{"formula": "monoclinic NiPtGeO₆", "sg": "Cm", "xc": "HSE06", "remark": "doubtful: it includes the strain energy of another functional's geometry", "enthalpy of mixing ΔH_mix from the C2/m end members Ni₂GeO₆ and Pt₂GeO₆ [meV/atom]": 15.37}